1. K₅NbO₄Cl₂ [Amm2]: r²SCAN + SOC VB spin splitting 0.00 meV, energy separation of the spin-split conduction bands 0.00 meV